DFT results

At the TM level, 211 MAX phase Zr₂AlC shows an electronic density of states near the Fermi level (within about 0.2 eV) of 0.320 states/eV per atom.
At the HSE03 level, NiB (Cmcm) shows an electronic density of states near the Fermi level (within about 0.2 eV) of 0.206 states/eV per atom and a mean magnitude of the group velocity on the Fermi surface of 6.218 10⁵ m/s.
At the DFT (PBEsol) level, tetragonal ZrVSn (No. 139) shows an electronic density of states near the Fermi level (within about 0.2 eV) of 0.638 states/eV per atom, a Voigt–Reuss–Hill shear modulus of 49.79 GPa, an aggregate Young's modulus Y (VRH) of 132.9 GPa, a stiffness matrix element C11 of 152.0 GPa, a stiffness matrix element C12 of 128.0 GPa and a stiffness matrix element C13 of 109.5 GPa.
At the r2SCAN meta-GGA level, monoclinic Ca₂ZnCd₃Ga₂Al₂ (No. 5) shows an electronic density of states near the Fermi level (within about 0.2 eV) of 0.319 states/eV per atom.